compound; space group; functional; result
Cd2TeSe; P-4m2, tetragonal; r²SCAN+rVV10; bulk modulus 48 GPa
SrPtTeO6; P312, trigonal; r²SCAN; "shear modulus 48 GPa; Young's modulus 125 GPa"